Within PBE0-D3(BJ)//ωB97X-D3(BJ), electron-attachment-induced dissociation of gaseous PbF into F⁻ and a neutral lead atom (remark: not checked against measurements; an atom's spin-orbit lowering may be too small) is found to have an Eth (thermochemical, 0 K) of 0.81 eV.
the gas-phase DEA reaction FeH2(CO) + e⁻ → FeH(CO)⁻ + H was studied in B2GP-PLYP-D3(BJ)//ωB97X-D3(BJ) (remark: not checked against measurements; a ground state's spin is unsure), where its Eth (thermochemical, 0 K) equals 1.22 eV.
the gas-phase ion-pair formation e⁻ + HfCl3(OCH2CF3) → HfCl3⁺ + OCH2CF3⁻ + e⁻ was studied in B2GP-PLYP-D3(BJ)//ωB97X-D3(BJ) (remark: not checked against measurements), where its Eth (thermochemical, 0 K) equals 10.76 eV.
the HfCl(OH)⁻ + OH channel of dissociative attachment to HfCl(OH)2 in the gas phase was studied in r2SCAN-D4//ωB97X-D3(BJ) (remark: not checked against measurements), where its Eth (thermochemical, 0 K) equals 4.96 eV.
the gas-phase dissociative ionization e⁻ + InCl(NMe2) → In(NMe2) + Cl⁺ + 2 e⁻ was studied in B2GP-PLYP-D3(BJ)//ωB97X-D3(BJ) (remark: not checked against measurements), where its Eth (thermochemical, 0 K) equals 15.25 eV.
the formation of [GeCl3]⁻ together with rearranged [NC4H8]⁺ by electron impact on GeCl3(NC4H8)(g) (ligand: pyrrolidino) was studied in r2SCAN-D4//ωB97X-D3(BJ) (remark: not checked against measurements), where its Eth (thermochemical, 0 K) equals 4.40 eV.
the Nb(NH2)3⁺ + NH2 + 2e⁻ channel in electron ionization of gas-phase Nb(NH2)4 was studied in PBE0-D3(BJ)//ωB97X-D3(BJ) (remark: not checked against measurements), where its Eth (thermochemical, 0 K) equals 9.60 eV.
the gas-phase dissociative ionization e⁻ + Hthd → (CH3)3CC(O)CHC(OH)C(CH2)(CH3)2⁺ (rearranged) + H + 2 e⁻ (parent molecule: 2,2,6,6-tetramethyl-3,5-heptanedione (enol)) was studied in ωB97M-V//ωB97X-D3(BJ), where its Eth (thermochemical, 0 K) equals 9.47 eV.
Within CCSD(T)//ωB97X-D3(BJ), electron-impact ion-pair formation from gas-phase ReOCl3 giving ReOCl2⁺ and Cl⁻ (remark: not checked against measurements; some of this molecule's thresholds have a large triples correction; a ground state's spin is unsure) is found to have an Eth (thermochemical, 0 K) of 8.55 eV.
the reaction Ni(N2)(g) + e⁻ → Ni⁻(g) + N2(g) was studied in r2SCAN-D4//ωB97X-D3(BJ) (remark: not checked against measurements), where its Eth (thermochemical, 0 K) equals -0.09 eV.
Within CCSD(T)//ωB97X-D3(BJ), the gas-phase ion-pair formation e⁻ + SnMe2F2 → SnMe2F⁺ + F⁻ + e⁻ (remark: not checked against measurements) is found to have an Eth (thermochemical, 0 K) of 9.02 eV.
Within B2GP-PLYP-D3(BJ)//ωB97X-D3(BJ), the gas-phase ion-pair formation e⁻ + FeCp(NH2) → Fe(NH2)⁺ + Cp⁻ + e⁻ (remark: not checked against measurements) is found to have an Eth (thermochemical, 0 K) of 9.01 eV.